formula, symmetry, system, theory, remark, result
rhombohedral NbMo6, "R-3, no. 148", "neutral interstitial O (O_i), periodic cell with 35 atoms", r²SCAN, -, maximum host-atom displacement Δr_max 0.354 angstrom
rhombohedral ordered Hf0.75Ti0.25Al2, "R3m, no. 160", "substitutional Nb impurity at the Ti site (NbTi), 1-in-4 replacement", r²SCAN, -, length of lattice vector a 5.224 angstrom; lattice constant c 25.59 angstrom; average nearest-neighbor distance at the 16-coordinate dopant site 3.089 angstrom; relative variation of the volume per atom -0.052 %
hexagonal FrSnAs, "P63mc, no. 186", "(10-10) face, 3.7 Å thin film", r²SCAN, -, electron affinity (EA) 3.0 eV
monoclinic Zr2RhAu6, "C2/m, no. 12", "(010) face, 5.8 Å thin film", SCAN+rVV10, -, density of electronic states g(E) within roughly 0.2 eV on either side of the Fermi level 0.497 states/eV per atom
orthorhombic In2MnTeO8, "Cmmm, no. 65", "substitutional Tl impurity at the In site (TlIn), with 25% thallium", HSE06, -, length of lattice vector a 6.590 angstrom; cell length b 6.985 angstrom; lattice constant c 6.180 angstrom; average nearest-neighbor distance at the 6-coordinate dopant site 2.196 angstrom; relative variation of the volume per atom 1.739 %
trigonal ordered Cd0.5Zn0.5Te, "P3m1, no. 156", "neutral Zn on the Cd site (ZnCd), 36-atom simulation cell, with respect to the elemental phases", r²SCAN, -, formation energy E_f 0.0 eV
monoclinic Cs4PdPtTe4, "C2/m, no. 12", -, PET-OMAD-S (machine-learned potential), -, transverse wave speed c_T in a polycrystalline solid 1.112 km/s; elastic Debye temperature θ_D 111.6 K
Pt5GaP, P4/mmm, -, MS-PBEl, -, density of electronic states g(E) within roughly 0.4 eV on either side of the Fermi level 0.218 states/eV per atom
cubic SrMgRh4, "F-43m, no. 216", -, HSE06, "doubtful: the average over energy may be far from the value at the Fermi level itself, and can even change the other way", density of electronic states g(E) within roughly 0.4 eV on either side of the Fermi level 0.626 states/eV per atom
trigonal Sc3AgAu2Al3, "P31c, no. 159", -, rMS-RPBEl, -, density of electronic states g(E) within roughly 0.4 eV on either side of the Fermi level 0.380 states/eV per atom
tetragonal AgSn, "I4/m, no. 87", "(110) face, 22.5 Å thin film", PBEsol, -, density of electronic states g(E) within roughly 0.2 eV on either side of the Fermi level 0.343 states/eV per atom
BaAu2InSn, -, "(100) thin film, ca. 9 Å thick, outermost gold exchanged for platinum", BEEF-vdW, -, workfunction 3.8 eV
hexagonal YIrBi, "P-62m, no. 189", -, r2SCAN+SOC, doubtful: it includes the strain energy of another functional's geometry, formation enthalpy -0.7 eV per atom
rhombohedral Hf2InN, "R3m, no. 160", "neutral Hf on the In site (HfIn), 28-atom simulation cell, with respect to the elemental phases", HSE06, doubtful: it includes the strain energy of another functional's geometry, formation energy E_f 0.8 eV
orthorhombic ZnHfO3, "Pnma, no. 62", -, PBEsol, -, harmonic mean of the directional hole effective masses 0.921 m_0
orthorhombic TiGeO4, "P21212, no. 18", "neutral Ti on the Ge site (TiGe), periodic cell with 24 atoms", DD-RSH-CAM, -, computed widest DOS gap near the Fermi level E_F 5.023 eV; computed occupied-unoccupied gap 5.023 eV